With LDA, we obtain for Y2Mn2Ga in Cmmm (remark: doubtful: it includes the strain energy of another functional's geometry) a formation energy per atom of -0.1 eV atom⁻¹.
Calculations on LiTaPtHg in F-43m with PBEsol yield an elastic tensor component C44 of 100.4 GPa, a ν (Hill average) of 0.353, a speed of sound (longitudinal, polycrystalline) of 3.998 km/s, a vt (polycrystal) of 1.905 km/s and a ΘD (elastic) of 254.9 K.